crystal	space group	system	method	remark	isotropic ⁵⁷Fe hyperfine coupling constant A$_{iso}$ [MHz]	anisotropic ⁵⁷Fe hyperfine coupling constant b (A∥ = a + 2b) [MHz]
monoclinic Ga$_{2}$O$_{3}$	-	Fe$_{\mathrm{Ga}}$–Mg$_{\mathrm{Ga}}$ center, charge +1, spin 3/2, on the Ga site with 6 O at a mean 2.00 Å and the Ga site with 6 O at a mean 2.00 Å, about C1 symmetry, nucleus: Fe with 6 O at 1.75 to 1.98 Å, part of the defect and with the most spin	r²SCAN on HSE06 geometries	transition-metal guests' couplings missed their lab check; the ground state is unsure; the orbital term is left out, and may be large	-12.2	0.38
wurtzite GaN	P63mc	Fe on Ga's site next to Mg on Ga's site, charge -1, spin 5/2, about Cs symmetry, nucleus: Fe with 4 N at 1.92 to 1.98 Å, part of the defect and with the most spin	PBEsol on HSE06 geometries	transition-metal guests' couplings missed their lab check; the orbital term is left out, and may be large	-11.2	-0.17